BaPtCu [P-6m2] | r2SCAN | N(E) within ~0.2 eV of EF: 0.361 states/eV per atom | average vF: 6.435 10⁵ m/s | Drude plasma energy ħω_p averaged over directions: 4.018 eV | in-plane Drude plasma frequency: 4.546 eV | unscreened plasma frequency along c: 2.666 eV | direction-averaged ρλ: 19.92 10⁻¹⁶ Ω m²